interstitial H in amorphous In-Zn-O with an In/Zn atomic ratio of 2/1 / HISS (remark: a learned potential made the glass; not checked against measurements; some of its traps are shallow in r2SCAN, and may ionise in a larger cell) / SD over sites of E(OH beside 2 trapped e⁻) − E(hydride) at q = -1 0.66 eV
interstitial H in amorphous In-Ga-O with an In/Ga atomic ratio of 3/1 / HISS (remark: a learned potential made the glass; not checked against measurements; some of its traps are shallow in r2SCAN, and may ionise in a larger cell) / SD over sites of E(OH beside 2 trapped e⁻) − E(hydride) at q = -1 0.75 eV